DFT results

According to HSE06 on r2SCAN geometries, an O atom (bonded to 3 In and 1 Zn; 3.71 Å from the defect) at an O vacancy (charge +2; the missing O was bonded to 2 Ga and 3 Zn; nearest metals Zn at 2.1 Å, Ga at 2.2 Å, Zn at 2.4 Å, Zn at 2.4 Å and Ga at 2.8 Å) in a-InGaZnO4 (low density, 5.53 g/cc) (remark: such values missed their lab check; a learned potential made the glass; includes a lasting rearrangement of the glass; the sign means little, as η is near 1) has a ¹⁷O quadrupole coupling constant (C_Q) of 3.48 MHz.